DFT results

CsAuPuSe3 (Cmcm, orthorhombic) by r2SCAN+rVV10 -> VBM-referenced center of mass of the occupied Pu 5f partial DOS -1.41 eV, Se 4p orbital occupancy per atom 4.5, VBM-referenced center of mass of the occupied Se 4p partial DOS -2.46 eV
Ti3Ni2Zn3 (P-62m, hexagonal) by r2SCAN -> compression modulus 137 GPa
Na2NpPuCl8 (P2/m, monoclinic) by r2SCAN+rVV10 -> average volume per atom 28 Å³ per atom
Li3Ho2BiSe6 (C2/m) by r2SCAN -> Ho 5d orbital occupancy per atom 1.8, Bi 6s orbital occupancy per atom 2.0, VBM-referenced center of mass of the occupied Bi 6s partial DOS -9.76 eV, Bi 6p orbital occupancy per atom 2.2, Se 4p orbital occupancy per atom 4.8, VBM-referenced center of mass of the occupied Se 4p partial DOS -1.82 eV